Computed values

DFT (r2SCAN) predicts that Mn3SiC (space group Cmcm, #63) has a cell volume per atom of 10.9 Å³ per atom.